Computed values

When the band of the torsion of OH bonded to Al (mixed with the torsion of OH2 bonded to Al; one mode per cell) on AlN(0001), with OH on three in four of the top Al atoms and H2O on the rest (1.0 nm² cell) is calculated with r2SCAN+rVV10 (remark: the slab has an unscreened polarization field; noisy force constants), the harmonic wavenumber is 648 cm-1.
We ran DFT (r2SCAN) on a substitutional zirconium impurity at the lanthanum site in A-type La₂O₃ (net magnetization 0 μB (q = +1), 1 μB (q = 0), metastable geometry for q = +1) (remark: such energies were too low in their lab check) and found that its vertical photoionization energy (electron release from charge 0) is 1.22 eV.
When an F atom (bonded to 2 Al of the surface) of reacted SF6 (split into F3S (on Ni) and 3 × F (on Al)) on bare NiAl(110) (coverage 1.08 per nm²) is calculated with PBEsol ΔSCF on r2SCAN+rVV10 geometries (remark: its lab check passed, but had no case like this; other products may be lower), the core-level F 1s binding energy (from the Fermi level, calibrated to one measured line) is 684.85 eV.
We ran DFT (r2SCAN) on hydrogen at an interstitial site in Al3 Sc1 (space group Pm3̄m, no. 221) (additional low-lying site, H in 6-fold Al coordination, offset by 2.04 Å from the nearest unrelaxed Al position) (remark: not checked against measurements) and found that its relative energy (above r2SCAN's most stable site, which has H next to 2 Al and 2 Sc; without zero-point energy) is 0.31 eV.
We ran RPA+rSE@PBEsol//r2SCAN+rVV10 on RuCp2 adsorbed on hydroxylated α-Al2O3(0001), with 15.3 bridging OH per nm² (associative (non-dissociative) adsorption at 0.73 nm⁻²) (remark: not checked against measurements) and found that its adsorption energy (negative if bound) is -0.75 eV.
When interstitial B in Si2CN4 (space group Aea2) is calculated with r2SCAN with HSE06 band edges (remark: a lower state may be missing; a further charge may be stable; the carriers may be the host's own; a charge may not be stable), the lowest stable charge is -3 e.
When crystalline InGaZnO₄ (R3m) containing 7.7×10²⁰ cm⁻³ of substitutional Hf on 6.25% of the In positions (crystal with Ga and Zn in separate layers, periodic array of neutral dopants, at the undoped r2SCAN lattice, site symmetry 3m, no spin-orbit coupling) is calculated with DFT (r2SCAN) (remark: not checked against measurements; another form is close in energy, and other methods may prefer it), the shift of the valence band edge on doping (aligned at the host's cores) is 0.004 eV, the spectral weight kept by the valence band edge is 99 %, the share of the valence band edge on Hf is 0.0 %, the shift of the conduction band edge on doping (aligned at the host's cores) is 0.025 eV, the spectral weight kept by the conduction band edge is 99 % and the share of the conduction band edge on Hf is 0.7 %.
When the reaction hfac* → CHC(CF3)O* + CF3CO* on Ir(111) (hfac: hexafluoroacetylacetonate) is calculated with optB88-vdW//rev-vdW-DF2 (remark: the same calculation in rev-vdW-DF2 missed its lab check), the activation barrier from the adsorbed reactant is 0.38 eV.